* substrate-free ZrO₂ film with a thickness of 6 cation layers, cut parallel to the (001) plane of the polar Pca21 crystal, polar axis c, with 1 NH3 taken up on each face per 27 Å² cell, faces named by its polarization as cut: r2SCAN on r2SCAN+rVV10 geometries (remark: not checked against measurements; the film left that phase as it relaxed, and what it became depends on the search; rough, as the bare film leaves this phase) [E(slab + n NH₃) − E(bare slab) − n E(NH₃)]/n -1.175 eV
* substrate-free Hf₀.₅Zr₀.₅O₂ film with a thickness of 6 cation layers, cut parallel to the (001) plane of the polar Pca21 crystal, polar axis c, Hf and Zr in alternate planes, with 1 HF taken up on each face per 26 Å² cell, faces named by its polarization as cut: r2SCAN+rVV10 (remark: not checked against measurements; the film left that phase as it relaxed, and what it became depends on the search; rough, as the bare film leaves this phase) [E(slab + n HF) − E(bare slab) − n E(HF)]/n -2.079 eV
* substrate-free HfO₂ film with a thickness of 6 cation layers, cut parallel to the (001) plane of the polar Pca21 crystal, polar axis c, with 1 HF taken up on each face per 26 Å² cell, faces named by its polarization as cut: r2SCAN+rVV10 (remark: not checked against measurements; the film left that phase as it relaxed, and what it became depends on the search; rough, as the bare film leaves this phase) [E(slab + n HF) − E(bare slab) − n E(HF)]/n -2.307 eV